Calculated properties

- NaCuH2O2 in C2: DFT-r2SCAN volume 11.1 A^3/atom
- Zr2Ti2NbN5 in Immm, +3% biaxial strain in the (100) plane: DFT-PBEsol volume 11.0 A^3/atom
- AgMo3 in Pm-3m: PET-OMAD-S (machine-learned potential) lowest zone-center optical phonon frequency (negative if imaginary) 133.8 1/cm
- Pt3Ni3GeSi2 in P-6: PET-OMat-S (machine-learned potential) compression modulus 191 GPa